Calculated properties

According to BEEF-vdW, a (010)-oriented surface of CaMg3Zn in P2_1/m (4.3-Å-thick slab) has a work function of 3.29 eV.

According to DFT-PBEsol, a (100)-oriented surface of KMnSb in P4/nmm (11.4-Å-thick slab) (remark: not the ground state) has a work function of 2.78 eV.

According to DFT-PBEsol, a neutral sulfur vacancy defect (Vac_S) in a sheet of Ta2CS2 (35 atoms/cell) (remark: doubtful) has a work function of 5.36 eV.

At the HISS level, a (010)-oriented surface of Hf3Se4 in C2/m (8.9-Å-thick slab) shows a work function of 3.91 eV.

According to DFT-PBEsol, the (11-20) surface of TiNb3CN3 in R3m (4.6 Å film) has a work function of 3.87 eV.

At the DFT (LDA) level, a thin film exposing the (110) face of MgSc3In2 (thickness ≈ 8 Å, Tl substituted for the outermost In) shows a work function of 4.15 eV.

According to r²SCAN+rVV10, a (110)-oriented surface of Ti5Co4Cu in P4/mmm (8.3-Å-thick slab) (remark: doubtful) has a work function of 4.16 eV.

According to DFT-HSE06, a (001)-oriented surface of Ti3CN2 in P4/nmm (12.7-Å-thick slab) has a work function of 3.88 eV.

According to DFT-r2SCAN, the (100) surface of Ti5IrGa2 in I4/mmm (6.8 Å film) has a work function of 4.51 eV.

At the DFT (LDA) level, the (001) surface of VW2 in I4/mmm (13.9 Å film) shows a work function of 3.86 eV.

At the DFT-PBEsol level, a (11-20)-oriented surface of ε-Ni3N (9.1-Å-thick slab) shows a work function of 4.64 eV.

At the r²SCAN+SOC level, a (110)-oriented surface of ScAg4 in I4/m (9.2-Å-thick slab) shows a work function of 4.15 eV.

At the DFT-PBEsol level, a thin film exposing the (100) face of Fe4Ni5 (parent-cubic {110} orientation, with a thickness of about 11 Å) shows a work function of 4.50 eV.

At the DFT-HSE06 level, a (100)-oriented surface of VZnGa2 in I-4m2 (3.6-Å-thick slab) (remark: doubtful: the cells may be in different spin or electronic states, so their differences needn't come from the stated change) shows a work function of 4.15 eV.

According to vdW-DF3-opt2, the (010) surface of CaY3Bi4 in P2/c (8.8 Å film) has a work function of 4.39 eV.

According to HISS, a thin film exposing the (100) face of MgLaIrGe2 (roughly 12 angstroms thick) has a work function of 3.60 eV.